Calculated properties

1. 5-cation-layer unsupported (110) slab of polar Pmn2_1 HfO2, each surface loses 2 O per 47 Å² cell and gains 2 F per O lost, hkl referred to a 3.4 × 5.1 × 3.8 Å cell: one-shot HSE06 on r2SCAN+rVV10 orbitals and geometries (remark: this method missed its lab check; the k-mesh can miss a band edge) ionisation energy (from the bulk band edge, mean of both faces) 9.41 eV
2. isolated slab with 6 metal-atom layers built from bulk non-polar Pbcn ZrO2 in the (100) orientation, ε_∥ = +1.5% (biaxial), both faces clean, (hkl) in the 5.0 × 5.6 × 5.2 Å setting: r2SCAN+rVV10 (remark: not checked against measurements; the Pbcn crystal isn't quite a minimum; the k-mesh can miss a band edge) ionisation energy (mean of both faces) 7.58 eV, electron affinity (mean of both faces) 2.93 eV, calculated band gap (counting any surface states) 4.65 eV
3. a free-standing (100) film of 6 cation layers cut from monoclinic (P21/c) Hf0.5Zr0.5O2, Hf and Zr in alternate planes, at -1.5% biaxial strain, bare: one-shot HSE06 on r2SCAN+rVV10 orbitals and geometries (remark: this method missed its lab check; the k-mesh can miss a band edge) ionisation energy (from the bulk band edge, mean of both faces) 8.52 eV
4. free-standing (110) film of 8 cation layers cut from zinc blende (F-43m) GaN, orientation given in the axes of a 4.5 × 4.5 × 4.5 Å cell, both faces clean: HSE06 on r2SCAN+rVV10 geometries (remark: not checked against measurements; the k-mesh can miss a band edge) ionisation energy (mean of both faces) 6.46 eV, electron affinity (mean of both faces) 3.65 eV, calculated band gap (counting any surface states) 2.81 eV
5. a free-standing (100) film of 8 cation layers cut from rock salt (Fm-3m) MgO, 2×2 cell, with 1 NH3 taken up on each face per 35 Å² cell: r2SCAN+rVV10 (remark: the same calculation in HSE06 missed its lab check; sensitive to the arrangement of H; the k-mesh can miss a band edge) ionisation energy (from the bulk band edge, mean of both faces) 3.96 eV
6. 10-cation-layer rutile (P42/mnm) TiO2(101) slab in vacuum, uncovered surfaces: r2SCAN+rVV10 (remark: the same calculation in HSE06 missed its lab check; the k-mesh can miss a band edge) ionisation energy (from the bulk band edge, mean of both faces) 6.90 eV